an isolated neutral Zr–Mo atom pair (b = 0 trajectory on the lowest electronic state found, as a function of relative translational energy) was studied in scalar-relativistic ωB97M-V (remark: not checked against measurements), where its distance of closest approach at 1000 eV equals 0.661 Å and its distance of closest approach at 3000 eV equals 0.4703 Å. the gas-phase ion-pair formation e⁻ + MoSCl4 → MoCl4⁺ + S⁻ + e⁻ was studied in ωB97M-V//ωB97X-D3(BJ) (remark: not checked against measurements; unsure, as CCSD(T) disagrees), where its thermochemical onset at 0 K equals 9.27 eV. Within r2SCAN+rVV10, the reaction Hf(NMe2)4 → C8H23HfN4* + H* (by C-H scission; Hf(NMe2)4 = tetrakis(dimethylamido)hafnium) at a full inhibitor layer of bis(dimethylamino)dimethylsilane (bound by SiMe2(NMe2)2 → SiC6H17N2* + ½ H2; 0.7 per nm²) on bare cobalt(0001) (in-plane cell area 1.47 nm²) (remark: not checked against measurements) is found to have a transition-state energy relative to the separated reactants of -0.35 eV, an Ea from the adsorbed state of 1.53 eV and a reaction energy from the separated reactants to the adsorbed products of -1.83 eV. Within r2SCAN-D4//ωB97X-D3(BJ), e + ReI3 → I + ReI2+ + 2e (dissociative ionization, gas phase) (remark: not checked against measurements) is found to have a thermochemical onset at 0 K of 10.51 eV. oxygen interstitial (O_i) in a-In-Ga-Zn-O with In:Ga:Zn = 4:1:1 (site of a peroxide dumbbell at defect charge 0, one O lying 2.04 Å from Zn and 2.20 and 2.46 Å from two In, its partner 2.10 and 2.35 Å from two In) was studied in HSE (remark: a learned potential made the glass; not checked against measurements, and a related check on crystals missed; the RPA puts such levels lower in energy; one site in one model), where its charge-state transition level (0/2-) under the CBM equals 0.75 eV. Within PBEsol ΔSCF on r2SCAN+rVV10 geometries, a C atom (in C8H12Pt; bonded to H and 2 C, and to Ru of the surface; C-C 1.46 to 1.47 Å, C-surface Ru 2.16 Å) of reacted Pt(MeCp)Me3 (split into C8H12Pt (on Al and Ru), CH3 (on Al and Ru) and H (on Ru)) on bare RuAl(110) (coverage 1.00 per nm²) (remark: its lab check passed, but had no case like this; other products may be lower) is found to have a binding energy of the C 1s photoemission line (zero at the Fermi level, calibrated using one measured line) of 284.55 eV. Within a mean-field microkinetic model on RPBE//rev-vdW-DF2 (worse than guessing on published processes), thermal Rh ALD (precursor: Rh(C2H4)2(acac), reactant: SiH4, substrate: Rh(211)) (doses: 10 Pa for 2 s then 100 Pa for 10 s, with 5 s purges, acac: acetylacetonate) (remark: this model missed its lab check; every site acts as a step edge in the model; the model has no sink for the precursor's carbon, so any that stays limits growth; saturation is unsure, as dense layers rebuild the surface; no growth of Rh, with solid Rh3Si4 favoured; that may be false, as this functional puts deposition too far uphill; not yet steady) is found to have a net number of Rh atoms deposited per unit area per cycle at 100 °C of 0.0068 atoms/nm² and a net number of Rh atoms deposited per unit area per cycle at 200 °C of 0.013 atoms/nm². Within RPBE//rev-vdW-DF2, Ta(NH)F4_ad on N-term. ε-TaN(10-11) (remark: the same calculation in rev-vdW-DF2 missed its lab check; some starts fell apart, so it may be short-lived) is found to have an E_f (vs. Ta(s), HF(g), NH3(g), H2(g)) of -6.96 eV. germanium dangling bond with two Ge neighbors and one O neighbor, near the interface between Ge(001) and GeO2 (0.9 Å into the Ge from interface 1, total charge +1, reaction: Ge-H + H in a bond of the channel → bare Ge + H2) was studied in HSE (remark: one path at one site in one model; not checked against measurements), where its energy of the initial state with respect to a lone neutral dangling bond, a free H2 molecule and a hole at the Ge VBM equals 0.22 eV and its final-state energy minus the summed energies of the lone neutral dangling bond, gas-phase H2 and a hole at the Ge valence band edge equals 0.27 eV. Within r²SCAN, Si on Zr's site next to Ti on Zr's site in monoclinic ZrO2 [P21/c] (charge 0, C1 symmetry, local vibrational mode: the 2nd highest of 3, mainly a stretch of O-Si) (remark: its lab check passed, but had no case like this; the structure may be metastable in r2SCAN) is found to have a change in harmonic wavenumber when the defect's silicon-28 atom is replaced by silicon-30 of -5.1 cm^-1 and a Δω_harm (¹⁶O → ¹⁸O at an O site 1.66 Å from the defect Si) of -18.5 cm^-1. Within DD-RSH-CAM, an Al substitutional on Ti (AlTi) in tausonite (SrTiO3) (remark: this charge state isn't settled) is found to have a nearest-neighbor Al-O distance (charge state +1) of 1.79 Å, a magnitude of the Al displacement from its lattice site for defect charge +1 of 0.28 Å, a nearest-neighbor Al-O distance (charge state -1) of 1.94 Å and a magnitude of the Al displacement from its lattice site for defect charge -1 of 0.00 Å. Within rev-vdW-DF2, NH2 on O-precovered Ru(10-15) (8.9 O/nm²) (slab cell with a surface area of 1.35 nm²) (remark: the layer rearranges into a higher form than its reference, and a lower one may exist; the search may have missed a lower arrangement of the layer) is found to have a net atoms-in-molecules (AIM) charge of the adsorbate of -0.22 e, a change in surface work function after adsorption of -0.15 eV and a highest harmonic vibrational frequency of the adsorbate of 3432 cm^-1. Within r2SCAN+rVV10, an isolated In adatom on H-passivated Si(111) with one H per top-layer Si atom (without surface reaction) (remark: this method missed its lab check) is found to have an Eb = E_slab + E_atom − E_slab+atom of 0.76 eV. Nb on Zr's site at the I2 stacking fault on (0001) in Zr [P63/mmc] was studied in RPBE on r2SCAN geometries (remark: not checked against measurements), where its ΔE_seg (site adjacent to the fault plane, nearest position, negative = segregation favored) equals -0.101 eV. Within transition-state theory on r2SCAN+rVV10, the reaction O-HfCl3* + H2O → O-HfCl2(OH)* + HCl (co-reactant's ligand exchange; following O-H* + HfCl4 → O-HfCl3* + HCl; the grafted Hf is bonded to one O and one OH of the surface) on amorphous HfO2 with 6.7 OH groups per square nanometer (in-plane supercell area 1.19 nm²) (remark: this method missed its lab check on barriers; one patch of a glass that a learned potential made; the barrier may be largely the molecule's release from another site; the products lie above the transition state) is found to have a log10 of the rate constant in s⁻¹ from the adsorbed state at 400 °C of 5.7. gaseous [AlCl2(OMe)]2 was studied in PBE0-D3(BJ), where its d(Al-Cl), centre to ligand equals 2.091 Å, its d(Al-O), centre to ligand equals 1.816 Å, its intrinsic atomic orbital (IAO) charge of the central Al atom equals 1.15 e, its QTAIM atomic charge q(Al) at the central atom equals 2.48 e and its M–M distance, where M is the central atom equals 2.745 Å. A Ga atom (bonded to 4 O; 2.90 Å from the defect) at an O vacancy (charge +2; the missing O was bonded to 1 Ga and 2 Zn; nearest metals Ga at 1.9 Å, Zn at 2.9 Å, Ga at 2.9 Å, Zn at 3.0 Å and Zn at 3.1 Å) in Ga-Zn-O in the amorphous phase (Ga:Zn at. ratio 2:1) was studied in LAK on r2SCAN geometries (remark: such values missed their lab check; a learned potential made the glass), where its ⁷¹Ga quadrupolar coupling constant C_Q equals -18.3 MHz. Within r2SCAN with half a core hole, an O atom (of a hydroxyl; neighbours Zn at 2.03 Å (which has 4 O), Zn at 2.11 Å (4 O), Zn at 2.12 Å (4 O); H at 0.971 Å; 0.97 Å from the defect) at interstitial H (charge +1; as a hydroxyl; nearest metals Zn at 2.5 Å, Zn at 2.6 Å, Zn at 2.6 Å, In at 2.7 Å and In at 3.2 Å) in low-density amorphous structure of InGaZnO4 at 5.24 grams per cubic centimetre (spectral broadening 1 eV, measured ZnO peak used as the energy calibration standard) (remark: not checked against measurements; a learned potential made the glass; includes a lasting rearrangement of the glass) is found to have an absolute height of the 1st of 2 peaks in the oxygen K-edge absorption spectrum of 1.30 Mb and an oxygen K-edge photoabsorption cross section at peak 2 of 2 of 1.06 Mb. The reaction Zr* + 4 F* + 3 H(Me2amd)(g) → ZrF(Me2amd)3(g) + 3 HF(g) (Me2amd = N,N'-dimethylacetamidinate) at the added Zr atom (originally bonded to 6 F) on β-phase ZrF4(100) with a single added ZrF4 unit (1.54 nm² slab cell) was studied in HSE06-D3(BJ)//r2SCAN+rVV10 (remark: r2SCAN+rVV10 missed its lab check on which materials etch), where its overall ΔE per removed atom equals 2.93 eV. Within LDA, Sc-doped antipolar orthorhombic Pbca ZrO2 with 6.25% Sc on the cation sites and 1.56% charge-compensating O vacancies on the O sites (lattice-matched to the polar phase's (001) plane under -3% biaxial strain, own minimum-energy orientation, cation disorder from a single Zr30Sc2O63 SQS) (remark: not checked against measurements) is found to have a calculated E_gap (counting any defect levels) of 3.4 eV. Within optB88-vdW//rev-vdW-DF2, the reaction CH3* + O* → CH2* + OH* on Ir(211) (remark: the same calculation in rev-vdW-DF2 missed its lab check) is found to have an energy barrier measured from the isolated adsorbed reactants of 1.53 eV. Within r2SCAN-D4//ωB97X-D3(BJ), gaseous PdF2⁺ (quartet, cation of: palladium difluoride) (remark: a ground state's spin is unsure) is found to have a ΔEel(quartet → doublet) of 0.18 eV. Within PBEsol on r2SCAN geometries, the APB on (110) in cubic BAs [F-43m, no. 216] (with in-plane displacement from the ideal configuration, n-type, carrier density 10×10²⁰ cm⁻³) (remark: not checked against measurements) is found to have a planar fault energy of 211 mJ/m². Interstitial Li in C [Fd-3m] was studied in HSE (remark: the carriers may be the host's own; a lower state may be missing; a further charge may be stable; this method missed its lab check), where its most positive stable charge equals 1 e and its lowest value of q among the stable charge states equals 0.00 e. Within r2SCAN-D4//ωB97X-D3(BJ), the gas-phase DEA reaction ZrCl(NH2)2 + e⁻ → Zr(NH2)2⁻ + Cl (remark: not checked against measurements) is found to have a thermochemical onset at 0 K of 5.14 eV. Within PBEsol on HSE06 geometries, a Si dangling bond (backed by three Si) (charge +1; 1.0 Å into the Si from the Si/SiO2 interface at the channel's lower face; nearest its centre are Si at 0.0 Å, Si at 2.3 Å and Si at 2.3 Å) in a stack of Al-doped HfO2/SiO2 gate stack on Si(001) (remark: atoms' shifts narrowly missed their lab check; one small model of the interface) is found to have an initial-state O 1s BE with the defect minus that without it, for one atom 3.3 Å from the defect center of 0.24 eV, an average initial-state Si 2p BE shift due to the defect for 2 atoms 3.6 Å from its center of 0.22 eV, an initial-state Si 2p BE with the defect minus that without it, for one atom 3.7 Å from the defect center of 0.21 eV, an initial-state O 1s BE with the defect minus that without it, for one atom 3.8 Å from the defect center of 0.10 eV, an initial-state Si 2p BE with the defect minus that without it, for one atom 3.9 Å from the defect center of 0.28 eV and an initial-state O 1s BE with the defect minus that without it, for one atom 3.9 Å from the defect center of 0.09 eV. Within ωB97M-V//ωB97X-D3(BJ), gaseous hmds (name: bis(trimethylsilyl)aminyl radical) is found to have an AEA of 2.60 eV. Within HISS, V_O defect in the interface region of a-Al2O3 on a-InGaZnO4 (site in the amorphous Al2O3 film, 2.0 Å off interface 2, CN = 2 (Al), electron chemical potential at the a-InGaZnO4 VBM, with respect to O2 molecules) (remark: one site in one model; not checked against measurements) is found to have a formation energy for a defect charge of +1 of 2.76 eV and a formation energy for a defect charge of 0 of 6.32 eV. Within r²SCAN, a Ga atom (bonded to 5 O; 3.06 Å from the defect) at an O vacancy holding one H (charge +1; as H on metal; the missing O was bonded to 2 In and 1 Ga; nearest metals In at 2.0 Å, In at 2.1 Å, Ga at 2.8 Å, In at 3.1 Å and Ga at 3.2 Å) in In-Ga-O in the amorphous phase (In:Ga at. ratio 2:1) (remark: not checked against measurements; a learned potential made the glass; includes a lasting rearrangement of the glass; without the cell's charged background, about 0.2 eV higher per unit of positive charge; with the core hole its sign may differ) is found to have an initial-state gallium 1s core-electron binding energy minus its mean value in the film without defects of 0.17 eV and an initial-state ΔBE(Ga 1s) vs. the same atom without the defect of -0.09 eV. Within r2SCAN+rVV10, the etch step (*N)2SiF2 + HF(g) + H2O(g) → (*N)SiF3 + *NH + H2O(g) (HF breaking the Si-N back bond, with H2O as the proton's relay; once the site has reacted with 1 HF) on amorphous Si3N4 with 4.3 F and 4.3 NH per nm² (at the Si that starts bonded to F at 1.58, F at 1.58, N at 1.72 and N at 1.74 Å, whose 1.72 Å bond breaks, 1.16 nm² cell) (remark: its edge-sharing tetrahedra may be unusually reactive; one patch of a glass that a learned potential made; one site of one small amorphous model; the surface is metastable, as it has a lower form) is found to have a zero-point correction ΔE_ZPE to the energy of reaction from isolated reactants to isolated products of 0.12 eV. Within r2SCAN+rVV10, polar orthorhombic (Pca21) ZrO2 with Ba on 6.25% of the cation sites and compensating vacancies on 3.12% of the O sites (ε_biax = 0%, (001) film, one Zr30Ba2O62 SQS, monodomain, axes: 1 long, 3 along P (P = 0 in fluorite)) (remark: not checked against measurements) is found to have a d33,eff of a clamped film along the film normal of -5.43 pm/V. Within DD-r2SCAN, a Mn substitutional on Ga (MnGa) in hexagonal GaN (overall spin moment 4 μB when the defect charge is 0, 5 μB when it is -1) (remark: such barriers missed their lab check, and real ones can be far lower) is found to have a classical electron-capture energy barrier from the crossing of the configuration-coordinate curves, initial charge 0 of 0.48 eV, a ΔEb for e⁻ capture (Marcus), initial charge state 0 of 0.57 eV and a Marcus-theory energy barrier to hole capture, initial charge -1 of 0.42 eV.